Compound & Space group & System & Theory & Surface energy σ [J/m2] \\
\hline
SmTiCo11 & Imm2 & (112) surface & DFT-r2SCAN & 2.29 \\
TiV2C2 & Immm & (001) surface & DFT-PBEsol & 3.17 \\